- TaWTe2S2, 2D slab: r2SCAN meta-GGA mean distance to the nearest neighbour 2.528 Å, height between the outermost atoms 3.933 Å, lattice constant a 3.422 Å, lattice constant b 5.918 Å, mean distance from S to its 3 nearest neighbours 2.420 Å, mean distance from Te to its 3 nearest neighbours 2.787 Å
- monoclinic IrPt3Si4 (space group Pm, No. 6), Ga-for-Pt substitution (site 2 of 3), x_Ga = 8.33%: r2SCAN meta-GGA density of states within about 0.4 eV of the Fermi level 0.220 states/eV per atom